Formula	Case	Theory	Remark	Gibbs energy ΔG of the post-reactive complex relative to the reactants at infinite separation (25 °C) [kJ/mol]
aqueous oxidation of the Si-As bond of SiH2(OH)-AsH2 (a cluster model of arsenic-doped silicon) by peracetic acid	3 additional explicit water molecules, 1 M etchant, stepwise oxidation	ωB97M-V/C-PCM//B3LYP-D4	this method missed its lab check	-368.2
the aqueous cleavage of the In-P bond of In(OH)2(H2O)-PH2 (a cluster model of InP) by H2SO4	3 further explicit waters, etchant at 1 mol/L, its parts already together, a path on which the metal first binds the new group	r2SCAN-D4/SMD//B3LYP-D4	this method missed its lab check; includes the metal's uptake of water; the metal may hold too few waters	-69.8
the aqueous cleavage of the Sn-N bond of Sn(OH)3-NHSn(OH)3 (a cluster model of the oxidised surface of a nitride of Sn) by HF2⁻	3 further explicit waters, etchant at 1 mol/L, a path on which the metal first binds the new group	LC-ωPBE-D3(BJ)/SMD//B3LYP-D4	this method missed its lab check; includes the metal's uptake of water; the metal may hold too few waters; forms with a further bridge, which can be much lower, were left out	-125.6
the aqueous cleavage of the Si-N bond of SiCl(OH)2-NHSiH3 (a cluster model of nitride with leftover Cl) by water	3 further explicit waters, in pure water, associative path	r2SCAN-D4/SMD//B3LYP-D4	this method missed its lab check	-28.1
aqueous cleavage of the Si-H bond of Si(OSiH3)3-H (a cluster model of silicon's native oxide) by OH⁻ with N(CH3)4⁺	associative reaction path, 1 M etchant as a preformed complex, 3 added explicit waters	ωB97M-V/SMD//B3LYP-D4	this method missed its lab check	-102.2
H3PO4-induced splitting of In(OH)2(H2O)-SbH2 (InSb model cluster) at its In–Sb bond under aqueous conditions	3 additional explicit H₂O, etchant at 1 mol L⁻¹, path starting with binding of the new group at the metal center	r2SCAN-D4/SMD//B3LYP-D4	this method missed its lab check; includes the metal's uptake of water; the metal may hold too few waters	8.1
H3PO4-mediated Si–N bond scission by water at the Si(OH)2-NH unit of the Si(OH)2NH(SiH2NH)3 ring (silicon nitride cluster model, aqueous phase)	associative pathway, 3 additional explicit waters, etchant concentration 1 mol/L	ωB97M-V/C-PCM//B3LYP-D4	this method missed its lab check	-6.5
H3PO4-induced splitting of YCl2(H2O)-OY(OH)2(H2O) (Y2O3 model cluster) at its Y–O bond under aqueous conditions	3 additional explicit H₂O, etchant at 1 mol L⁻¹, path starting with binding of the new group at the metal center	ωB97M-V/SMD//B3LYP-D4	this method missed its lab check; includes the metal's uptake of water; the metal may hold too few waters; forms with a further bridge, which can be much lower, were left out	-145.5
aqueous cleavage of the Hf-O bond of Hf(OH)3-OZr(OH)3 (a cluster model of doped or mixed HfO2) by F⁻	3 additional explicit H₂O, etchant at 1 mol L⁻¹, path starting with binding of the new group at the metal center	ωB97M-V/C-PCM//B3LYP-D4	this method missed its lab check; includes the metal's uptake of water; the metal may hold too few waters; forms with a further bridge, which can be much lower, were left out	-126.3
aqueous cleavage of the Ge-N bond of Ge(OH)3-NHGeH3 (a cluster model of germanium oxynitride) by HF2⁻	associative pathway, 3 additional explicit waters, etchant concentration 1 mol/L	r2SCAN-D4/SMD//B3LYP-D4	this method missed its lab check	-37.6
cleavage of the Ge–Ge bond in the Ge cluster model GeH(OH)2-GeH3 by aqueous OH⁻	associative pathway, 3 additional explicit waters, etchant concentration 1 mol/L	r2SCAN-D4/SMD//B3LYP-D4	this method missed its lab check	-5.0
HF-induced splitting of SiH2(OH)-SnH3 (SiGeSn model cluster) at its Si–Sn bond under aqueous conditions	associative pathway, 3 additional explicit waters, etchant concentration 1 mol/L	LC-ωPBE-D3(BJ)/SMD//B3LYP-D4	this method missed its lab check	-72.8
wet-etch step in which aqueous HF2⁻ breaks the Ge-O bond of the SiGe oxide model GeF3-OSiH3	associative pathway, 3 additional explicit waters, etchant concentration 1 mol/L	r2SCAN-D4/SMD//B3LYP-D4	this method missed its lab check	-102.5
H3PO4-induced splitting of Ga(OH)2(H2O)-AsH2 (GaAs model cluster) at its Ga–As bond under aqueous conditions	4 additional explicit H₂O, etchant at 1 mol L⁻¹, path starting with binding of the new group at the metal center	PBE0-D3(BJ)/SMD//B3LYP-D4	this method missed its lab check; includes the metal's uptake of water; the metal may hold too few waters	-14.3
the aqueous cleavage of the Si-H bond of Si(NH2)3-H (a cluster model of hydrogen-rich nitride or polysilazane) by OH⁻	3 further explicit waters, etchant at 1 mol/L, associative path	ωB97M-V/SMD//B3LYP-D4	this method missed its lab check	-75.9
reaction of the HF2⁻ anion with Ge(OH)3–OGeH3 (model compound for GeO2) that cleaves the Ge–O linkage in water	associative pathway, 3 additional explicit waters, etchant concentration 1 mol/L	PBE0-D3(BJ)/SMD//B3LYP-D4	this method missed its lab check	-0.7